Simulation summary

formula, system, method, remark, "ΔV_vac relative to the unmodified surface, referenced to the bulk-like potential in the slab interior [eV]"
"initially bare 4H-SiC(11-20), after adsorbing 7.5 HCl per nm²", 1.07 nm² cell, RPBE//r2SCAN+rVV10, r2SCAN+rVV10 missed its lab check on level shifts, 0.44
"S-adsorbed Ge(100) (θ = 1.6 S/nm², clean starting surface: p(2×2), buckled dimers)", 1.28 nm² cell, HSE06//r2SCAN+rVV10, "a rebuilt layer, which a real surface needn't reach; r2SCAN+rVV10 missed its lab check on level shifts", 0.11
α-Al2O3(1-102) (initially bare) after replacement of 0.8 O/nm² with 2 Br per O, 1.22 nm² cell, HSE06//r2SCAN+rVV10, -, 0.92
"HBr/SiO2(0001) (α-quartz, 7.0 molecules nm⁻² adsorbed on the clean siloxane-bridged surface)", 1.44 nm² cell, RPBE//r2SCAN+rVV10, "a rebuilt layer, which a real surface needn't reach", -0.49
"Br-terminated Si(100)-(2×1), one Br per dimer atom, after substituting F for 0.8 Br per nm²", 1.18 nm² cell, rev-vdW-DF2//r2SCAN+rVV10, r2SCAN+rVV10 missed its lab check on level shifts, 0.07
rearranged bare monoclinic ZrO2(001) after adsorption of 11.2 HBr/nm², 1.07 nm² cell, rev-vdW-DF2//r2SCAN+rVV10, "a rebuilt layer, which a real surface needn't reach", 0.80
"a rearranged form of bare β-Si3N4(0001), after replacing 2 N by 3 O at 4.0 places per nm²", 1.50 nm² cell, RPBE//r2SCAN+rVV10, "a rebuilt layer, which a real surface needn't reach", 0.50
bare TiO2-terminated tetragonal SrTiO3(001) after adsorption of 0.8 HCl per nm², 1.21 nm² cell, r2SCAN+rVV10, -, 0.59
"H-terminated diamond(100)-(2×1), one H per dimer atom, after adsorption of 3.0 HCl per nm²", 1.01 nm² cell, rev-vdW-DF2//r2SCAN+rVV10, "a rebuilt layer, which a real surface needn't reach; r2SCAN+rVV10 missed its lab check on level shifts", 0.69